First-principles data

* Mg-substituted 4H-SiC (P63mc, dopant concentration 7.6×10²⁰ cm⁻³, 1.56% of C positions), periodic array of neutral dopants, site beside 4 Si (hexagonal), at the undoped r2SCAN lattice, site symmetry m, no spin-orbit coupling: LAK on r2SCAN geometries (remark: not checked against measurements; another form is close in energy, and other methods may prefer it) proportion of the CBM wavefunction residing on Mg 0.8 %, minority-spin CBM minus majority-spin CBM 0.067 eV